DFT results

We ran DFT-PBEsol on triclinic ordered Si0.375Ge0.625 (P1) (remark: doubtful) and found that its enthalpy of mixing ΔH_mix with respect to pure Ia-3 silicon and Ia-3 germanium is 20.87 meV atom⁻¹.